crystal, symmetry, theory, mean density of states in a window of roughly ±0.4 eV centred on EF [states/eV per atom]
Zn₆Pd₃Ta₂Zr, "Imm2, No. 44", vdW-DF-cx, 0.323